Simulation summary

Within DFT-LDA, polar o-HfO2 with 6.25% of the cations replaced by Si ((111) film at 0% biaxial strain, one quasi-random Hf30Si2O64 cell) (remark: not checked against measurements) is found to have an a-axis length of 5.220 Å, a b-axis lattice parameter of 4.937 Å and a lattice parameter c of 4.961 Å.

An N atom (in C6H18HfN3; bonded to 2 C and Hf, and to Hf of the surface) of the adsorbed product of the step N-H* + Hf(NMe2)4 → N-Hf(NMe2)3* + HNMe2 on aminated (001)-oriented monoclinic HfO2 with surface densities of 3.8 nm⁻² for bridging NH2 and 3.8 nm⁻² for bridging OH (coverage 0.95 per nm²) was studied in HSE06 ΔSCF on r2SCAN+rVV10 geometries (remark: its lab check passed, but had no case like this; the surface is metastable, as it has a lower form; the product may have lower forms), where its nitrogen 1s ionisation energy referred to the adsorbate-free surface's vacuum level after calibration against a single measured line equals 402.30 eV.

monoclinic (P21/c) ZrO2 with Ge on 12.5% of the cation sites, with the dopants filling adjacent cation planes in turn, normal to the polar phase's b axis (stress-free, Zr28Ge4O64 cell) was studied in r2SCAN+rVV10 (remark: not checked against measurements; the monoclinic phase is strongly distorted), where its one third of the trace of the optical dielectric tensor equals 4.78.

Within r2SCAN+rVV10 on rescaled rev-vdW-DF2 geometries, substitutional B at the Si site 0.4 Å below the Sc-terminated ScSi(010) surface (axes c < a < b) (remark: the same calculation in rev-vdW-DF2 missed its lab check on pure metals; run without spin, though it may be magnetic; reference state: run without spin, though it may be magnetic) is found to have an energy of the impurity at this site relative to the same kind of site 5.4 Å deep (negative means more stable here) of -0.06 eV.

Within PBEsol ΔSCF on r2SCAN+rVV10 geometries, a Cl atom (bonded to Ta, and to Al of the surface; one of 3 alike) of intact adsorbed TaCl5 on bare, unpassivated (0001) surface of the α polymorph of Al2O3 (coverage 0.73 per nm²) (remark: not checked against measurements) is found to have a Cl 2p3/2 core-electron binding energy shift (ΔCEBE) from Cl attached to Ta by a bond of 2.32 Å in gaseous TaCl5 of -0.81 eV.

Within transition-state theory on rev-vdW-DF2//r2SCAN+rVV10, the reaction Si-H* + MoOCl4 → Si-Cl* + MoHOCl3 on α-cristobalite SiO2(101) slab with 4.9 Si-H terminations per nm² of surface (1.63 nm² cell, gas at 10 Pa) (remark: this method missed its lab check on sticking probabilities) is found to have an Arrhenius activation energy at 250 °C, relative to the adsorbed state of 1.09 eV, a log10 of the forward rate constant from the adsorbed state (s⁻¹) at 250 °C of 1.7, a common logarithm of the rate coefficient for the reverse process (per second) at 250 °C of 0.1 and a log10 γ (γ = reaction probability per collision) at 250 °C of -12.0.

an individual Nb atom on an uncovered TiN(100) substrate was studied in r2SCAN+rVV10 (remark: the program warned about an electronic state), where its nearest-neighbor N distance at the lowest-energy site equals 1.93 Å, its vertical distance above the outermost atom of the clean surface, at the minimum-energy site equals 1.84 Å, its Bader charge at the most stable site equals 0.11 e and its absolute Hirshfeld spin moment of the adatom at its most stable site equals 0.00 μ_B.

A Zn atom (bonded to 4 O; 3.80 Å from the defect) at an O vacancy (charge 0; the missing O was bonded to 1 Ga and 2 Zn; nearest metals Zn at 1.3 Å, Ga at 1.8 Å, Zn at 2.8 Å, Ga at 3.0 Å and Zn at 3.1 Å) in amorphous GaZnO_x (Ga/Zn = 2/1) was studied in r2SCAN meta-GGA (remark: such values missed their lab check; a learned potential made the glass; includes a lasting rearrangement of the glass), where its ⁶⁷Zn quadrupole coupling constant (C_Q) equals 16.6 MHz and its ηQ equals 0.61.

An O atom (bonded to 3 Ga; 3.57 Å from the defect) at an O vacancy (charge +2; the missing O was bonded to 1 In, 2 Ga and 1 Zn; nearest metals Ga at 1.9 Å, Ga at 2.2 Å, Zn at 2.3 Å, In at 2.7 Å and Ga at 3.0 Å) in amorphous indium gallium zinc oxide with an atomic ratio of In:Ga:Zn = 2:3:1 was studied in HSE06 on r2SCAN geometries (remark: such values missed their lab check; a learned potential made the glass), where its nuclear quadrupole coupling constant C_Q of ¹⁷O equals 5.52 MHz.

An O atom (bonded to 1 In and 3 Zn; 3.70 Å from the defect) at interstitial H (charge +1; as a hydroxyl; nearest metals Zn at 2.5 Å, Zn at 2.5 Å, Zn at 2.6 Å, Zn at 2.7 Å and Ga at 3.2 Å) in amorphous indium gallium zinc oxide with an atomic ratio of In:Ga:Zn = 1:1:4 was studied in LAK on r2SCAN geometries (remark: such values missed their lab check; a learned potential made the glass), where its nuclear quadrupole coupling constant C_Q of ¹⁷O equals 1.44 MHz.

Within ωB97M-V//r2SCAN+rVV10, AlCl3 adsorbed on bare monoclinic ZrO2(001) (coverage 0.93 per nm², intact) (remark: not checked against measurements; counts from the monomer, though the vapour can be largely dimers; the surface is metastable, as it has a lower form; at best metastable, as a reacted form is lower in r2SCAN+rVV10) is found to have an adsorption energy E_ads (negative = exothermic) of -3.79 eV.

gaseous MoF5(SMe) (name: pentafluoro(methanethiolato)molybdenum) was studied in ωB97M-V//ωB97X-D3(BJ) (remark: not checked against measurements; spin-contaminated), where its anion vertical detachment energy equals 4.44 eV.

the aqueous oxidation of the Si-C bond of SiF3-CH3 (a cluster model of a low-k organosilicate) by H2O2 with F⁻ (3 further explicit waters, etchant at 1 mol/L, its parts already together, multistep oxidation) was studied in ωB97M-V/SMD//B3LYP-D4 (remark: this method missed its lab check; the change with temperature is unreliable; probably too high, as this functional overestimates saddles with a long O-O bond), where its Gibbs energy of activation at 80 °C taken as the largest increase from the reactants or any preceding minimum on or off the reaction path equals 143.8 kJ/mol and its decadic logarithm of the Eyring–Polanyi rate per bond in s⁻¹ at 80 °C with the pre-formed etchant complex at 1 mol dm⁻³ equals -8.4.

Within transition-state theory on rev-vdW-DF2//r2SCAN+rVV10, the reaction GeH2* → GeH* + H* (decomposition of an adsorbed fragment; the group's H moves to a surface Ge atom that is bonded to its site) bridging neighbouring atoms of two dimers in one row (Si and Si) on otherwise clean Si0.5Ge0.5(001)-2×1, strained to the lattice of Si (−2.0%) (2.36 nm² cell) (remark: r2SCAN+rVV10 missed its lab check on barriers; a state with two lone dangling bonds may have a lower, spin-polarized form; one random arrangement of the alloy) is found to have a log10[k(400 °C)/s⁻¹] of 7.6, a log10[k(600 °C)/s⁻¹] of 8.8, a log10[k(800 °C)/s⁻¹] of 9.6 and a log10[k(1000 °C)/s⁻¹] of 10.2.

Within r2SCAN+rVV10, a single W adatom on Ru(0001) under 1.5% of biaxial compression (remark: not checked against measurements) is found to have an adatom migration barrier for hopping in the most favorable direction of 0.651 eV.

Within ωB97M-V//ωB97X-D3(BJ), the gas-phase dissociation HfI(NMe2)3⁺ → Hf(NMe2)3 + I⁺ (remark: not checked against measurements; includes a large, rough spin-orbit shift) is found to have a dissociation energy D_0 of 7.04 eV.

Within HSE06 hybrid DFT, a nitrogen-on-silicon antisite in beta-Si3N4 (P63/m) (charge +2, spin 1/2, about Cs symmetry, nucleus: N with 2 Si at 1.72 Å, with the most spin) is found to have a PAW-sphere p spin population of the atom of 0.512 electrons.

Within HSE06 on r2SCAN geometries, an H atom (of a hydroxyl; nearest O at 1.000 and 1.62 Å; its O has Zn at 1.98 Å (which has 4 O), Zn at 2.03 Å (4 O), In at 2.31 Å (4 O)) at interstitial H (charge -1; as a hydroxyl; nearest metals Zn at 2.5 Å, Ga at 2.6 Å, Zn at 2.6 Å, Ga at 2.8 Å and In at 2.8 Å) in amorphous InGaZnO4 (cooled at 270 K/ps) (remark: such values missed their lab check, which had only other elements; a learned potential made the glass; it may ionize in a larger cell; metals trap two of the electrons, and in HSE06 such forms are almost never as stable as charge +1) is found to have a ²H quadrupole coupling constant C_Q of 0.191 MHz and a ηQ of 0.05.

Within harmonic transition-state theory on RPBE//rev-vdW-DF2, the reaction AlCpCl* → Al(Cp)* + Cl* on Al/Sc-terminated Al3Sc(111) is found to have a log10 kf(200 °C) in s⁻¹ of 13.0, a log10 kf(300 °C) in s⁻¹ of 13.1, a log10 kf(400 °C) in s⁻¹ of 13.1 and a base-10 logarithm of the per-site reverse rate constant in s⁻¹ at 300 °C and unit coverages of 9.3.

the reaction C2* → 2 C* on Si-terminated C49-TiSi2(021) (axes a < c < b) was studied in harmonic transition-state theory on rev-vdW-DF2 (remark: this method missed its lab check on barriers), where its log10 kf(200 °C) in s⁻¹ equals 4.4, its log10 kf(300 °C) in s⁻¹ equals 6.0, its log10 kf(400 °C) in s⁻¹ equals 7.1 and its base-10 logarithm of the per-site reverse rate constant in s⁻¹ at 300 °C and unit coverages equals -1.9.

Within RPBE//rev-vdW-DF2, the reaction CHCHC* → C2H2* + C* on Si-terminated hexagonal MoSi2(10-11) (remark: the saddle has no imaginary mode on a rigid slab; the barrier may be too low, as DFT didn't follow the whole path) is found to have an ETS − EIS, with the adsorbed reactant as initial state of 1.81 eV.

Within a mean-field microkinetic model on r2SCAN+rVV10//rev-vdW-DF2 (worse than guessing on published processes), thermal ALD of RhAl on Al/Rh-terminated RhAl(110) from RhCp(CO)2, then Al(N(CH3)2)3, then H2 (doses: 10 Pa for 2 s then 100 Pa for 10 s then 100 Pa for 10 s, with 5 s purges) (remark: this model missed its lab check; the model has no sink for the precursor's carbon, so any that stays limits growth; the window has gaps) is found to have a minimum ALD-window substrate temperature (50–400 °C scanned) of 100 °C.

one NH3 molecule on free-standing monolayer h-BN with a six-atom hole (one ring) whose 6 rim atoms each carry one H was studied in HSE06-D3(BJ) on r2SCAN+rVV10 geometries (remark: r2SCAN+rVV10 missed its lab check on the few such cases measured; the molecule pulls one of the sheet's atoms from its place; one such state, which may not be the lowest), where its energy relative to the free gas (chemisorbed) equals -0.38 eV.

Within ωB97M-V//ωB97X-D3(BJ), gaseous HfCl2(NH3) (name: amminedichlorohafnium) (remark: spin-contaminated) is found to have an energy change of the cation on relaxation from the neutral geometry of -0.58 eV and a ΔE for anion relaxation from the neutral equilibrium structure of -0.06 eV.